Calculated properties

Within PBEsol on HSE06 geometries, the Ti_Zr-Vac_O complex in monoclinic zirconium(IV) oxide in P2_1/c (charge 0, spin 1, on the O site with 3 Zr at a mean 2.09 Å, about C1 symmetry, nucleus: Ti with 6 O at 2.04 to 2.28 Å, part of the defect and with the most spin) (remark: transition-metal guests' couplings missed their lab check; much of the isotropic part may be the PAW potential's error; the orbital term is left out, and may be large) is found to have a ⁴⁷Ti Fermi contact term a_iso of 7.38 MHz. a 2-atom Ag cluster on clean TiSi2(001) in the C54 structure (putative global minimum, including any reaction with the surface) was studied in GGA-PBEsol (remark: the same calculation in r2SCAN+rVV10 missed its lab check; may include a change of the surface itself; it reacts with the surface, and a lower structure may well be missing; the thin slab distorts; the surface is metastable, as it has a lower form), where its binding energy per atom relative to isolated adatoms (positive = bound) equals -0.30 eV, its formation energy per atom relative to the bulk metal equals 0.36 eV and its per-atom atomization energy of the supported cluster, to free atoms and the bare surface equals 2.73 eV. Within harmonic transition-state theory on RPBE//rev-vdW-DF2, NH3* + O* -> NH2* + OH* on Si/Ti-terminated Ti5Si3 (0001) (remark: the program warned about an electronic state) is found to have a common logarithm of the rate constant of the back reaction in s⁻¹ per site, at 300 °C and unit coverages of 5.0. the gas-phase ligand exchange via proton transfer RuF5 + (CH3)3CNH2 → Ru((CH3)3CNH)F4 + HF was studied in transition-state theory with Eckart tunneling on ωB97M-V//ωB97X-D3(BJ) (remark: this method missed its lab check on rates; in ωB97M-V at 300 °C it's limited by collisions, so only an upper bound; needs a change of spin, so may be far slower; overstated, as the saddle lies below the reactants), where its log₁₀(k_∞/cm³ molecule⁻¹ s⁻¹) at 100 °C for the quartet pathway equals -9.5, its log₁₀(k_∞/cm³ molecule⁻¹ s⁻¹) at 200 °C for the quartet pathway equals -9.5, its log₁₀(k_∞/cm³ molecule⁻¹ s⁻¹) at 300 °C for the quartet pathway equals -9.4 and its log₁₀(k_∞/cm³ molecule⁻¹ s⁻¹) at 400 °C for the quartet pathway equals -9.4. A Ga atom (bonded to 4 O; 3.67 Å from the defect) at an O vacancy (charge +2; the missing O was bonded to 2 In and 1 Ga; nearest metals In at 2.2 Å, In at 2.3 Å, Ga at 2.8 Å, Ga at 3.3 Å and Ga at 3.5 Å) in a-InGaO (In:Ga = 1:2) was studied in HSE06 on r2SCAN geometries (remark: such values missed their lab check; a learned potential made the glass; includes a lasting rearrangement of the glass), where its ⁷¹Ga quadrupole coupling constant (C_Q) equals 30.2 MHz. the reaction AlCl3* → AlCl2* + Cl* on Al-terminated θ-CuAl2(001) precovered with 2.2 hfac per nm² (1.83 nm² cell, hfac: hexafluoroacetylacetonate) was studied in rev-vdW-DF2 (remark: the surface itself rearranges; counts from the reactant's rearranged layer; the search may have missed a lower arrangement of the layer), where its d_TS(Al-Cl), breaking bond equals 3.01 angstrom, its magnitude of the imaginary frequency at the transition state in the rigid-slab approximation equals 75 cm-1 and its zero-point energy contribution to the forward activation barrier equals -0.02 eV. Within DD-PBE0, amorphous indium titanium oxide (In:Ti = 5:1 in atomic ratio) with interstitial hydrogen (averaged over sites) (remark: a learned potential made the glass; not checked against measurements; in r2SCAN it would probably ionise first at some sites) is found to have a lowest single-jump barrier, M–H → M′–H, charge -1 of 0.67 eV. Within HSE, C on Ge's site next to interstitial F in diamond-cubic Ge in Fd-3m (at the measured lattice, charge -1, C2v symmetry, local vibrational mode: the highest of 3) (remark: the cell may be too small) is found to have a harmonic vibrational frequency (64-site supercell, single k-point) of 578 cm-1. Within r²SCAN, chromium replacing silicon at the Frank partial dislocation bordering an inserted extra plane in elemental silicon in Fd-3m (Burgers vector 1/3⟨111⟩, line along ⟨110⟩, fault plane (111), core structure: 5/7 ring, with every atom fourfold, one defect per 15.4 Å of line) is found to have a d_NN(Cr), bulk, q = 0 of 2.41 angstrom, a Löwdin charge of Cr in the bulk, charge state 0 of 0.72 e, a Hirshfeld magnetic moment of Cr in the bulk in charge state 0 of 2.75 μ_B and a relaxation volume in the bulk, charge state 0 of 3.4 Å^3. Fe migration by the vacancy mechanism in Ru2Al3 in I4/mmm (on Al's site, paired with a vacancy of Al, rich limits set by the pure elements or spontaneous vacancies, ignoring other compounds) was studied in r²SCAN (remark: this method missed its lab check; an upper bound; diffusion in real samples may be far faster), where its E_a for diffusion, equilibrium c_v, Ru-rich equals 2.83 eV and its E_a for diffusion, equilibrium c_v, Al-rich equals 4.11 eV. interstitial H near the interface of amorphous SiO2 on monolayer MoS2 (0.4 Å into the monolayer MoS2 from interface 1, bonded to 1 O at charge +1, bonded to 1 S at charge -1) was studied in HSE06+D3(BJ) (remark: one site in one model), where its total spin magnetisation in charge state 0 equals 1 μ_B, its nearest-neighbor distance of the H atom, to S, charge state 0 equals 1.377 angstrom, its IAO-based partial atomic charge on H at total charge 0 equals 0.10 e and its Hirshfeld spin population of the most spin-polarized atom, Mo, charge state 0 equals 0.68 μ_B. Within r2SCAN molecular dynamics, the recoil ejection of Si(OH) from the surface of rearranged form of amorphous SiO2 with OH (kick along the outward normal to the group Si(OH) as a whole, which has 3 Si-O bonds to the surface and whose Si lies 1.69 Å below the highest atom, 1.45 nm² cell at 0 K, one trajectory after a recoil of 25.65 eV) (remark: a learned potential made the glass) is found to have a restoring force on Si(OH) at 5.13 fs of 9.70 eV/Å, a restoring force on Si(OH) at 10.38 fs of 11.83 eV/Å, a restoring force on Si(OH) at 17.06 fs of 6.98 eV/Å, a restoring force on Si(OH) at 24.55 fs of 6.22 eV/Å, a restoring force on Si(OH) at 33.16 fs of 3.53 eV/Å and a restoring force on Si(OH) at 43.54 fs of 2.31 eV/Å. A surface Cu atom (bonded to O, and to Cl of the adsorbate; 0.7 Å below the adsorbate-free surface's top heavy atom) beside reacted SiMe3Cl (split into C3H9Si (on Cu and O) and Cl (on Cu)) on pristine Cu2O(111) (adsorbed at a surface density of 0.81 × 10¹⁴ per cm²) was studied in HSE06 ΔSCF on r2SCAN+rVV10 geometries (remark: its lab check passed, but had no case like this; another termination may be more stable; the surface is metastable, as it has a lower form; includes a rearrangement of the slab; its calibration, in a metal, may not carry over; other products may be lower; less sure for a transition metal in a compound), where its Cu 2p3/2 core ionization energy (relative to the vacuum level of the surface with no adsorbate, calibrated using one experimental peak) equals 937.73 eV. Os solute substituting for Ir at the 60° dislocation with Burgers vector 1/2⟨110⟩ in iridium in Fm-3m (b = 1/2⟨110⟩, ξ ∥ ⟨110⟩, (111) glide plane, defect repeated periodically every 8.1 Å along the line) was studied in r2SCAN on PBEsol geometries (remark: this method missed its lab check in other metals), where its defect–dislocation interaction energy, with attraction counted as positive equals 0.07 eV. Within HSE, the C_O-Zr_Hf complex in monoclinic hafnium(IV) oxide in P2_1/c (charge -1, spin 1/2, on the O site with 4 Hf at a mean 2.20 Å, about C1 symmetry, nucleus: Hf with 6 O at 2.04 to 2.27 Å and 1 C at 2.27 Å, 2.27 Å from the atom with the most spin) (remark: this charge is never the stable one; the isotropic part lacks core polarization) is found to have a ¹⁷⁷Hf principal hyperfine coupling constant (smallest in magnitude) of 106 MHz, an intermediate-magnitude principal value of the ¹⁷⁷Hf hyperfine tensor of 108 MHz and a largest-magnitude principal value of the ¹⁷⁷Hf hyperfine tensor of 158 MHz. Within r²SCAN, Ag interstitial at the Zn-core 30° Shockley partial dislocation in zinc monosulfide in F-43m (Burgers vector 1/6⟨112⟩, line along ⟨110⟩, glide plane (111), core structure: glide set, unreconstructed, one defect per 15.2 Å of line) (remark: this method missed its lab check in Si; includes the potential of a charged line, which depends on the cell) is found to have a binding energy to the dislocation (positive = attractive) at a Fermi level 0.99 eV above the VBM of 0.22 eV and a binding energy to the dislocation (positive = attractive) at a Fermi level 1.88 eV above the VBM of 1.41 eV. Within r2SCAN with HSE06 band edges, vanadium replacing Nb in rhombohedral lithium metaniobate in R3c (remark: a further charge may be stable; this method missed its lab check) is found to have a minimum stable charge q_min of -3 e. migration of Mg atoms along the symmetric Σ7 [-111] tilt grain boundary on the (321) plane in fcc Al was studied in GGA-PBEsol (remark: the same calculation in r2SCAN missed its lab check), where its migration energy of the substitutional magnesium–aluminum vacancy complex along [-111] equals 0.98 eV and its migration energy of the substitutional magnesium–aluminum vacancy complex along [1-45] equals 0.98 eV. Within GGA-PBEsol, the band of the Ga-O stretch of OH bonded to Ga (mixed with the torsion of OH bonded to Ga; 10 modes per cell) on (0001) surface of GaN with three quarters of the outermost gallium atoms bonded to OH and the remainder to H2O (supercell cross-section 1.0 nm²) (remark: the slab has an unscreened polarization field; another conformer than in r2SCAN+rVV10) is found to have an intensity-weighted mean harmonic frequency of 580 cm-1. Within r²SCAN, an In atom (bonded to 6 O; 3.87 Å from the defect) at an O vacancy holding two H (charge +2; as one H on metal and a hydroxyl; the missing O was bonded to 1 In and 2 Ga; nearest metals Ga at 2.0 Å, Ga at 2.1 Å, In at 2.4 Å, In at 3.0 Å and Ga at 3.7 Å) in amorphous In-Ga oxide (In:Ga = 2:1) (remark: such values missed their lab check, which had only other elements; a learned potential made the glass) is found to have a C_Q (e²qQ/h) of ¹¹⁵In of 198 MHz and an electric field gradient asymmetry parameter of 0.76. Within HSE06-D3(BJ)//r2SCAN+rVV10 with a CCSD(T) cluster correction, the etch step (*N)2(*NH)SiH + HCl(g) → (*N)(*NH)SiHCl + *NH (HCl breaking the Si-N back bond (to *N)) on β-Si3N4(0001) with 6.0 Si-H and 6.0 NH per nm² (1.50 nm² cell) (remark: not checked against measurements) is found to have a pre-reaction adsorption energy (negative = favorable) of -0.28 eV and a product energy relative to the separated reactants of 0.98 eV. Within HSE, an O vacancy near the interface of SiO2 on Si0.5Ge0.5(001) strained to Si (2.0 Å into the amorphous SiO2 from interface 1, total charge 0, reaction: Si-Si + HF → Si-F + H-Si) (remark: one path at one site in one model; an end point may not be fully relaxed; more than one step, with one saddle converged; not checked against measurements) is found to have a transition-state energy relative to the isolated neutral site and gas-phase HF of 1.15 eV. Within HISS, the Ga_Zn-Vac_In complex in indium gallium zinc oxide in P2/m (cation-ordered structure, In site coordinated by 6 O, average distance 2.19 Å, total magnetic moment 1 μB for q = +1 and 2 μB for q = 0, metastable configuration for q = +1) (remark: may be a broken-symmetry spin state; one charge is never the lowest (negative U); the same atoms are lower as another defect; such values missed their lab check) is found to have a PL FWHM (0 K, electron capture, initial charge +1) of 0.53 eV. the gas-phase reaction MoCl6 + NH3 → MoCl5(NH2) + HCl was studied in transition-state theory on PBE0-D3(BJ) (remark: not checked against measurements; the barrier from the reactants' complex may be much higher), where its log10 of the pseudo-first-order rate constant in s⁻¹ at 100 Pa of co-reactant and 200 °C equals -2.2, its log10 of the pseudo-first-order rate constant in s⁻¹ at 100 Pa of co-reactant and 300 °C equals -1.3 and its log10 of the pseudo-first-order rate constant in s⁻¹ at 100 Pa of co-reactant and 400 °C equals -0.6.